## rhombohedral InMg₂N (R3̄m)
DFT (PBEsol) results
lowest ω_opt(Γ) (< 0 if imaginary): 44.71 cm⁻¹

## B2 AgSc (Pm-3m), +1% biaxial strain in the (001) plane, other dimensions held
DFT (PBEsol) results
lowest ω_opt(Γ) (< 0 if imaginary): 172.4 cm⁻¹

## orthorhombic Al₆Ru₅ (Immm)
PET-OMat-S (machine-learned potential) results
lowest ω_opt(Γ) (< 0 if imaginary): 105.8 cm⁻¹

## WMo2Pt (Amm2)
PET-MAD-S 1.6 (machine-learned potential) results
lowest ω_opt(Γ) (< 0 if imaginary): 77.36 cm⁻¹

## Hf7AlN2 (Fm-3m)
hybrid DFT (HSE06) results
lowest ω_opt(Γ) (< 0 if imaginary): 49.74 cm⁻¹

## tetragonal Ru₂MoNb₃ (P4/mmm)
GAM results
lowest ω_opt(Γ) (< 0 if imaginary): 108.5 cm⁻¹

## orthorhombic Ir₄Sc₃HfCa₂ (C222)
MACE-MPA-0 (machine-learned potential) results
lowest ω_opt(Γ) (< 0 if imaginary): 45.87 cm⁻¹

## triclinic Ga₂MgSSe₃ (P1)
PET-OMat-S+D3(BJ) (machine-learned potential) results
lowest ω_opt(Γ) (< 0 if imaginary): 80.63 cm⁻¹

## tetragonal tantalum(IV) oxide (TaO₂) (I4₁/a), +1.5% shear strain between [110] and [001]
DFT (PBEsol) results
lowest ω_opt(Γ) (< 0 if imaginary): 47.35 cm⁻¹

## MgBeHg2Te4 (P3m1)
PET-MAD-S 1.6 (machine-learned potential) results
lowest ω_opt(Γ) (< 0 if imaginary): 20.86 cm⁻¹

## monoclinic Ni₅Pt₄Ru₂Fe₂ (Cm)
PET-OMat-S (machine-learned potential) results
lowest ω_opt(Γ) (< 0 if imaginary): 84.28 cm⁻¹

## PtCuGaZn (F-43m)
hybrid DFT (HSE06) results
lowest ω_opt(Γ) (< 0 if imaginary): 101.9 cm⁻¹

## tetragonal Hf₂LaMg₃ (P4/mmm)
SevenNet-l3i5 (machine-learned potential) results
lowest ω_opt(Γ) (< 0 if imaginary): 41.95 cm⁻¹

## cubic InCuNi₄ (F4̄3m)
DFT (r2SCAN) results
lowest ω_opt(Γ) (< 0 if imaginary): 97.56 cm⁻¹

## monoclinic PdNiK₄Se₄ (C2/m)
MACE-MPA-0 (machine-learned potential) results
lowest ω_opt(Γ) (< 0 if imaginary): 53.41 cm⁻¹

## Nb5Fe4Au (P4/mmm)
DFT (r2SCAN) results
remark: doubtful
lowest ω_opt(Γ) (< 0 if imaginary): 45.77 cm⁻¹

## cubic barium titanium oxide (Pm3̄m), +3% shear strain between [001] and [110]
DFT (PBEsol) results
lowest ω_opt(Γ) (< 0 if imaginary): -185.6 cm⁻¹
mean electronic dielectric constant ε_∞: 6.779
static refractive index n(0) averaged over directions: 2.604
measured: unstrained BaTiO3 (P4mm): electronic permittivity 5.8 (square of refractive index); unstrained BaTiO3 (cubic perovskite, Pm-3m): refractive index 2.4 (single crystal, paraelectric phase)

## orthorhombic Bi₂SnSe₂Te₂ (Imm2)
PET-MAD-S 1.6 (machine-learned potential) results
lowest ω_opt(Γ) (< 0 if imaginary): -66.10 cm⁻¹

## Mn2CoInN (P4/mmm)
SevenNet-l3i5 (machine-learned potential) results
lowest ω_opt(Γ) (< 0 if imaginary): 104.5 cm⁻¹

## Pb5Se7 (C2/m)
PET-OMat-S (machine-learned potential) results
lowest ω_opt(Γ) (< 0 if imaginary): -52.95 cm⁻¹

## orthorhombic Al₂K₂O₂TeS (Pmm2)
SevenNet-0 (machine-learned potential) results
lowest ω_opt(Γ) (< 0 if imaginary): 17.62 cm⁻¹

## FeRu6Sb (P4/mmm)
PET-OMat-S (machine-learned potential) results
lowest ω_opt(Γ) (< 0 if imaginary): 83.16 cm⁻¹

## tetragonal MoAgLiO₄ (I4̄)
DFT (PBEsol) results
lowest ω_opt(Γ) (< 0 if imaginary): 68.28 cm⁻¹
mean electronic dielectric constant ε_∞: 3.681
static refractive index n(0) averaged over directions: 1.919
birefringence Δn (n_e − n_o): 0.145

## cubic LiNi₄Hf (F4̄3m)
hybrid DFT (HSE06) results
lowest ω_opt(Γ) (< 0 if imaginary): 119.0 cm⁻¹

## Ni2CuSn (Fm-3m)
DFT (r2SCAN) results
lowest ω_opt(Γ) (< 0 if imaginary): 163.6 cm⁻¹

## orthorhombic GaLaCaGe (Amm2)
hybrid DFT (HSE06) results
lowest ω_opt(Γ) (< 0 if imaginary): 99.87 cm⁻¹

## monoclinic C₇H₁₂Cl₆N₆O₆ (C2), at 1 GPa
PET-OMat-S+D3(BJ) (machine-learned potential) results
lowest ω_opt(Γ) (< 0 if imaginary): 44.13 cm⁻¹

## rhombohedral Pt₄BaO₈ (R3̄m)
SevenNet-l3i5 (machine-learned potential) results
lowest ω_opt(Γ) (< 0 if imaginary): 60.25 cm⁻¹

## LuGaB2O6 (R-3)
SevenNet-0 (machine-learned potential) results
lowest ω_opt(Γ) (< 0 if imaginary): 130.4 cm⁻¹

## orthorhombic Cu₇Ni₂ (Immm)
DFT (r2SCAN) results
lowest ω_opt(Γ) (< 0 if imaginary): 56.46 cm⁻¹

## tetragonal Ga₂IrHf₅ (I4/mmm)
MACE-MPA-0 (machine-learned potential) results
lowest ω_opt(Γ) (< 0 if imaginary): 51.80 cm⁻¹

## Ti3Co2NiSi3 (Cm)
SevenNet-0 (machine-learned potential) results
lowest ω_opt(Γ) (< 0 if imaginary): 93.43 cm⁻¹